First-principles data

a learned potential (on structures that it relaxed and DFT didn't) gives ZnSnF₆ (R-3) (ion: F, by: vacancy, directions: 3) an Em(V_F) for 3D percolation (MLIP) of 1.26 eV.